We ran binary-encounter-Bethe (BEB) theory on G0W0 levels//ωB97X-D3(BJ) on gaseous HfCl4(OMe2) (name: tetrachloro(dimethyl ether)hafnium) (remark: not checked against measurements) and found that its total ionization cross section at an incident electron energy of 12 eV is 0.248 Å², its total ionization cross section at an incident electron energy of 15 eV is 3.35 Å², its total ionization cross section at an incident electron energy of 20 eV is 9.31 Å², its total ionization cross section at an incident electron energy of 30 eV is 17.5 Å², its total ionization cross section at an incident electron energy of 50 eV is 24.0 Å² and its total ionization cross section at an incident electron energy of 70 eV is 25.3 Å².

We ran binary-encounter-Bethe (BEB) theory on G0W0 levels//ωB97X-D3(BJ) on gaseous TiCl3(O2CH) (name: trichloro(formato)titanium) (remark: not checked against measurements) and found that its total ionization cross section at an incident electron energy of 12 eV is 0.0759 Å², its total ionization cross section at an incident electron energy of 15 eV is 2.02 Å², its total ionization cross section at an incident electron energy of 20 eV is 6.05 Å², its total ionization cross section at an incident electron energy of 30 eV is 11.8 Å², its total ionization cross section at an incident electron energy of 50 eV is 16.7 Å² and its total ionization cross section at an incident electron energy of 70 eV is 17.9 Å².

We ran binary-encounter-Bethe (BEB) theory on G0W0 levels//ωB97X-D3(BJ) on gaseous InCl3(OMe2) (name: trichloro(dimethyl ether)indium) (remark: not checked against measurements) and found that its total ionization cross section at an incident electron energy of 12 eV is 0.320 Å², its total ionization cross section at an incident electron energy of 15 eV is 2.90 Å², its total ionization cross section at an incident electron energy of 20 eV is 7.69 Å², its total ionization cross section at an incident electron energy of 30 eV is 14.4 Å², its total ionization cross section at an incident electron energy of 50 eV is 20.2 Å² and its total ionization cross section at an incident electron energy of 70 eV is 21.5 Å².

We ran binary-encounter-Bethe (BEB) theory on Hartree-Fock orbitals with an ωB97M-V threshold on gaseous IO2 (name: iodine dioxide) (remark: not checked against measurements; its ionization threshold is unsure) and found that its total ionization cross section at an incident electron energy of 12 eV is 0.165 Å² and its total ionization cross section at an incident electron energy of 15 eV is 0.646 Å².

We ran binary-encounter-Bethe (BEB) theory on G0W0 levels//ωB97X-D3(BJ) on gaseous PO2 (name: phosphorus dioxide) (remark: not checked against measurements) and found that its total ionization cross section at an incident electron energy of 12 eV is 0.00960 Å², its total ionization cross section at an incident electron energy of 15 eV is 0.265 Å², its total ionization cross section at an incident electron energy of 20 eV is 1.38 Å², its total ionization cross section at an incident electron energy of 30 eV is 3.20 Å², its total ionization cross section at an incident electron energy of 50 eV is 4.95 Å² and its total ionization cross section at an incident electron energy of 70 eV is 5.52 Å².

When gaseous AlCl2(OMe) (name: dichloro(methoxo)aluminium) is calculated with binary-encounter-Bethe (BEB) theory on Hartree-Fock orbitals with an ωB97M-V threshold (remark: not checked against measurements), the total ionization cross section at an incident electron energy of 12 eV is 0.0737 Å² and the total ionization cross section at an incident electron energy of 15 eV is 1.12 Å².

When gaseous InCl3(NH3) (name: amminetrichloroindium) is calculated with binary-encounter-Bethe (BEB) theory on G0W0 levels//ωB97X-D3(BJ) (remark: not checked against measurements), the total ionization cross section at an incident electron energy of 12 eV is 0.362 Å², the total ionization cross section at an incident electron energy of 15 eV is 2.88 Å², the total ionization cross section at an incident electron energy of 20 eV is 6.84 Å², the total ionization cross section at an incident electron energy of 30 eV is 12.2 Å², the total ionization cross section at an incident electron energy of 50 eV is 16.5 Å² and the total ionization cross section at an incident electron energy of 70 eV is 17.4 Å².

We ran binary-encounter-Bethe (BEB) theory on G0W0 levels//ωB97X-D3(BJ) on gaseous V(O)H3 (name: trihydridooxovanadium) (remark: not checked against measurements) and found that its total ionization cross section at an incident electron energy of 12 eV is 0.00122 Å², its total ionization cross section at an incident electron energy of 15 eV is 0.760 Å², its total ionization cross section at an incident electron energy of 20 eV is 2.32 Å², its total ionization cross section at an incident electron energy of 30 eV is 4.30 Å², its total ionization cross section at an incident electron energy of 50 eV is 5.90 Å² and its total ionization cross section at an incident electron energy of 70 eV is 6.37 Å².